compound & symmetry & system & functional & remark & result \\
\hline
indium zinc oxide (amorphous, 1 In per 2 Zn) & - & O atom (neighbours Zn at 1.99 Å (which has 3 O), Zn at 2.01 Å (4 O), In at 2.14 Å (5 O), In at 2.19 Å (6 O); 3.48 Å from the defect) at an O vacancy (charge +2; the missing O was bonded to 2 In and 1 Zn; nearest metals In at 2.1 Å, Zn at 2.2 Å, In at 2.3 Å, Zn at 2.6 Å and Zn at 3.2 Å) & LAK with a full core hole on r2SCAN geometries & such values missed their lab check; a learned potential made the glass & chemical shift of the O K absorption edge onset vs. the same atom with the defect absent -0.26 eV; defect-induced shift of the same atom's O K-edge absorption centroid 0.04 eV \\
alpha-Al2O3 & R-3c & Mg on Al's site next to Mg on Al's site, charge 0, spin 1, about Ci symmetry, nucleus: O with 4 Al at 1.87 to 2.04 Å, 2.51 Å from the atom with the most spin, mean of 2 alike & PBEsol on HSE06 geometries & the sign means little, as η is near 1 & electric quadrupole interaction constant eQV_zz/h of O-17 -1.00 MHz \\